Calculated properties

## BaCN2 (barium carbodiimide) (C2/m)
BEEF-vdW results
volume per atom: 21.0 A^3/atom